RPBE on rescaled rev-vdW-DF2 geometries run on F-atom adlayer on RuAl(110) (Al/Ru-terminated), 10.5 fluorine atoms per square nanometer (remark: the same calculation in rev-vdW-DF2 missed its lab check on pure metals; metastable, as a structure with a displaced host atom lies over 1 eV lower) finished: per-F average adsorption energy relative to gaseous HF minus one-half gaseous H₂, negative if exothermic = -0.59 eV
r2SCAN+rVV10 run on OH-terminated amorphous InGaZnO₄ (6.9 OH nm⁻²), band of the O-H stretch of weakly hydrogen-bonded OH bonded to two Zn (one mode per cell) at the reacting site before the step O-SiH3* + H2O → O-SiH2(OH)* + H2 (earlier: SiH3(NiPr2) binds at O-H and loses NiPr2 as HNiPr2), 1.2 nm² per periodic cell (remark: not checked against measurements; one small patch, and a learned potential made the glass) finished: integrated IR absorption intensity per cell, polarised along the surface normal = 15 km/mol
rev-vdW-DF2 run on monolayer boron phosphide on a polar monolayer of α-In2Se3-type Ga2S3, 2×2 on √3×√3 cells, rotated by 30°, the polar layer strained to fit, the polar layer's dipole away from boron phosphide, which lies on its sixfold side (remark: not checked against measurements; rough, as the gap is nearly or fully closed) finished: spacing of the atomic planes bounding the van der Waals gap = 3.520 angstrom, electrostatic potential jump across the slab, top minus bottom vacuum = -1.018 V
r2SCAN+rVV10 run on bare GaAs(111)A(2×2) slab, neutral Mg atom on Ga's site, in-plane supercell area 1.66 nm² (remark: this method missed its lab check; a carrier lies partly on the slab's underside) finished: segregation energy E(top atomic layer) − E(atomic layer 5) = -0.29 eV, E_seg (atomic layer 5 → 3, negative if favorable) = -0.19 eV
r2SCAN+rVV10 run on individual cobalt adatom on a two-monolayer pseudomorphic tantalum film on Mo(110) (remark: not checked against measurements; functionals disagree on its spin; the added element's arrangement is assumed) finished: ΔE_hop, easy direction = 0.409 eV
HSE06-D3(BJ)//r2SCAN+rVV10 run on H-covered InN(000-1), reaction SiH4(g) + H* → SiH3* + H2(g) (exchange with a surface group; the molecule's H atom bonds to the surface group's H atom, and the rest of the molecule stays on the surface) at a surface N atom, H on three top atoms in four, 1.30 nm² cell (remark: not checked against measurements) finished: precursor-state adsorption energy before reaction (negative = bound) = -0.85 eV, reaction energy with both reactants and products at infinite separation = -0.43 eV, ΔE_rxn from the separated reactants to the adsorbed products, prior to desorption = -0.56 eV, energy required to desorb the gaseous product = 0.13 eV
r2SCAN+rVV10 run on Si-rich a-SiN:H with 13 at.% H (Si₅₂N₅₆H₁₆ model), reaction Si-Si + HCl → Si-Cl + H-Si of one molecule with one Si-Si bond, minimum encountered when sampling such bonds (remark: this method missed its lab check on reaction energies; the glass is a bond-switching model) finished: overall reaction energy from the free gas molecule and guest-free glass to the product (negative if downhill) = -0.99 eV
rev-vdW-DF2 run on SiH₃Cl/Si-terminated NbSi₂(101̄2) with an I precoverage of 5.2 nm⁻², slab cell with a surface area of 1.53 nm² finished: internal Si-H bond length of the adsorbate = 1.49 angstrom, internal Si-Cl bond length of the adsorbate = 2.09 angstrom
optB88-vdW//rev-vdW-DF2 run on reaction Ru(C6H6)(chd)* → Ru(cyclo[CH2CHCHCHCHCH])(C6H6)* + H* on Ru(10-15) precovered with 5.9 CO per nm², 1.69 nm² cell, chd: 1,3-cyclohexadiene (remark: the same calculation in rev-vdW-DF2 missed its lab check on clean surfaces' barriers; any barrier to entering the layer is left out) finished: transition-state level on the energy profile, with the gas-phase reactant as zero = -3.23 eV
r²SCAN run on β-Ga₂O₃ (space group C2/m, monoclinic), Ti_Ga-V_Ga, -2 charge state, on the gallium site with 4 oxygen neighbors between 1.84 and 1.87 Å finished: average Bader charge of 2 O atoms 1.9 Å from the defect center = -1.25 e, average Bader charge of 4 O atoms 2.0 Å from the defect center = -1.27 e, average Bader charge of 4 Ga atoms 2.9 Å from the defect center = 1.97 e, average Bader charge of 3 Ga atoms 3.4 Å from the defect center = 1.92 e, average Bader charge of 2 O atoms 3.8 Å from the defect center = -1.27 e
LAK on r2SCAN geometries run on amorphous In-Zn mixed oxide with a molar In-to-Zn ratio of 2:1, O atom (of a hydroxyl; neighbours In at 2.18 Å (which has 5 O), In at 2.22 Å (4 O), In at 2.59 Å (6 O); H at 0.991 Å; 0.99 Å from the defect) at an O vacancy holding two H (charge +2; as one H on metal and a hydroxyl; the missing O was bonded to 4 In; nearest metals In at 1.9 Å, In at 2.4 Å, In at 2.5 Å, In at 2.9 Å and Zn at 3.5 Å) (remark: such values missed their lab check; a learned potential made the glass) finished: C_Q(¹⁷O) = -4.44 MHz, electric-field-gradient (EFG) asymmetry η = 0.72
r2SCAN with HSE06 band edges run on Al₃InP₄ (space group P4̄3m, cubic), Ce_Al defect, atomically ordered alloy (remark: such peaks were too low in GaN; not checked against measurements) finished: emission peak energy for radiative electron capture in charge state +1 = 1.58 eV